Crystal, Space group, System, Method, Result
CaCuNiP2, I-4m2, lattice fixed to that of CaAgNiP2, DFT-PBE, density of electronic states g(E) within roughly 0.2 eV on either side of the Fermi level 0.302 states/eV per atom
PdCu5, C2/m, (010) in-plane biaxial strain of -0.8%, DFT-PBE, "density of electronic states g(E) within roughly 0.2 eV on either side of the Fermi level 0.304 states/eV per atom; strain energy Es 1.181 meV per atom; average in-plane normal stress (+ tensile, − compressive) -1.830 GPa"
Pd3AuSn2, P-3m1, uniaxially strained by +1% along [1-100], DFT-PBE, density of electronic states g(E) within roughly 0.2 eV on either side of the Fermi level 0.352 states/eV per atom
BaSnN3, Pm-3m, pressure: 1.5 GPa, DFT (LDA), density of electronic states g(E) within roughly 0.2 eV on either side of the Fermi level 1.038 states/eV per atom
RuPt, P4/mmm, "ε_biax = +1.6% in the (001) plane, all other strains zero", DFT (LDA), "density of electronic states g(E) within roughly 0.2 eV on either side of the Fermi level 1.371 states/eV per atom; mean Fermi velocity ⟨vF⟩ 4.726 10⁵ m/s; strain energy Es 15.74 meV per atom; average in-plane normal stress (+ tensile, − compressive) 10.78 GPa"
LaAu2Si2, I4/mmm, (001) in-plane biaxial strain of -1.5%, MS2, density of electronic states g(E) within roughly 0.2 eV on either side of the Fermi level 0.249 states/eV per atom
Ta, Fm-3m, -, DFT-PBEsol, density of electronic states g(E) within roughly 0.2 eV on either side of the Fermi level 1.203 states/eV per atom; mean Fermi velocity ⟨vF⟩ 5.704 10⁵ m/s; energy relative to bcc 261.0 meV per atom
VSn2, P6_222, -, revTPSS, density of electronic states g(E) within roughly 0.2 eV on either side of the Fermi level 0.543 states/eV per atom; spin polarization near EF 8.59 %; maximum spin magnetic moment on a single atom 0.878 Bohr magnetons
CdSnSbBi, Pmm2, (100) in-plane biaxial strain of -1%, DFT (LDA), density of electronic states g(E) within roughly 0.2 eV on either side of the Fermi level 0.464 states/eV per atom; mean Fermi velocity ⟨vF⟩ 6.915 10⁵ m/s
VCoB2, I-4m2, at 7.5 GPa, rev-vdW-DF2, density of electronic states g(E) within roughly 0.2 eV on either side of the Fermi level 0.482 states/eV per atom
TaTe2, R-3m, uniaxially strained by +1.5% along [11-20], DFT (LDA), density of electronic states g(E) within roughly 0.2 eV on either side of the Fermi level 0.651 states/eV per atom; mean Fermi velocity ⟨vF⟩ 4.873 10⁵ m/s; strain energy Es 1.890 meV per atom; uniaxial stress σ (positive in tension) 1.577 GPa
SrFe2As2, I4/mmm, -, DFT (LDA), density of electronic states g(E) within roughly 0.2 eV on either side of the Fermi level 0.566 states/eV per atom